Calculated properties

rev-vdW-DF2 gives CH<sub>3</sub>OH* dissociation to CH<sub>2</sub>OH* and H* on the PhEt-covered Ru(10-15) surface (1.8 PhEt/nm²) (1.69 nm² cell, PhEt: ethylbenzene) (remark: not checked against measurements) a reaction energy (each species adsorbed separately) of -0.32 eV.
HSE06-D3(BJ)//r²SCAN+rVV10 gives the reaction O-H* + MgCp2 → O-Mg(C5H5)* + CpH (first ligand exchange) on Si(100)-2×1 surface with one OH and one H per dimer and all OH groups aligned on one side of the row (simulation cell of area 1.18 nm²) (remark: not checked against measurements) a reaction energy (from the separated reactants to the separated products) of -0.85 eV, a reaction energy (from the separated reactants to the adsorbed products, before desorption) of -0.97 eV and a desorption energy of the gaseous product of 0.12 eV.
HSE06-D3(BJ)//r²SCAN+rVV10 predicts that the reaction O-H* + Hf(NMe2)4 → O-Hf(NMe2)3* + HNMe2 (Hf(NMe2)4 = tetrakis(dimethylamido)hafnium) at a full inhibitor layer of dichlorodimethylsilane (bound by SiMe2Cl2 + H* → SiC2H6Cl* + HCl; 2.8 per nm²), less one molecule per cell, on OH-terminated amorphous SiO<sub>2</sub> (4.1 OH nm⁻²) (supercell area of 1.45 nm²) (remark: not checked against measurements; one patch of a glass that a learned potential made; the slab has a lower form) has a reaction energy (from the separated reactants to the adsorbed products) of -1.79 eV and a reaction energy (from the separated reactants to the separated products) of -1.33 eV.
RPBE//rev-vdW-DF2 gives the step NH<sub>3</sub>* + F* → NH<sub>2</sub>* + HF* on NiSi<sub>2</sub>(111) with Si termination (remark: not checked against measurements) a reaction energy (each species adsorbed separately) of 1.22 eV.